{"compound": "In4Ga2As2PSb3", "space_group": "C2", "method": "HSE06", "remark": "doubtful: it includes the strain energy of another functional's geometry", "energy of mixing from In4Ga2P3Sb3 and In4Ga2As3Sb3 in the C2 structure [meV/atom]": -0.649}